First-principles data

Compound	System	Functional	Remark	Mean length of the stretching bonds [Å]
amorphous InGaZnO<sub>4</sub> surface with 6.9 OH groups per nm²	band of the C-C stretch of CH3 bonded to C (mixed with the O-C stretch of CH bonded to two C and O; the lower in wavenumber of 2 such; one mode per cell) at the reacting site before the step O-AlMe(OiPr)* + H2O → O-Al(OH)(OiPr)* + CH4 (earlier: AlMe2(OiPr) monomer binds at O-H and loses Me as CH4), simulation cell of 1.2 nm²	rev-vdW-DF2	one small patch, and a learned potential made the glass	1.521
amorphous SiO<sub>2</sub> surface with 4.1 OH groups per nm²	band of the Mo-Cl stretch of Cl bonded to Mo (one mode per cell) at the reacting site after the step O-H* + (O)2MoCl3* → (O)3MoCl2* + HCl (earlier: MoCl5 binds at O-H and loses Cl as HCl, then the grafted group loses Cl as HCl to another O-H), simulation cell of 1.5 nm²	rev-vdW-DF2	one small patch, and a learned potential made the glass; the product may have lower forms	2.248
bare Ru(0001)	band of the symmetric N-C stretch of CH3 bonded to N (one mode per cell) at the reacting site before the step SiMe3* → SiMe2* + Me* (earlier: SiMe3(NMe2) dissociates at its bond to NMe2), 1.0 nm² cell	DFT-PBEsol	-	1.456
2×1-reconstructed (100) face of silicon with each row consisting of identically oriented OH–Si–Si–H dimers	band of the C-C stretch of CH3 bonded to C (mixed with the N-C stretch of CH2 bonded to C and N; the lower in wavenumber of 2 such; one mode per cell) at the reacting site after the step O-H* + Hf(NEtMe)4 → O-Hf(NEtMe)3* + HNEtMe, simulation cell of 1.2 nm²	DFT-PBEsol	the product may have lower forms	1.523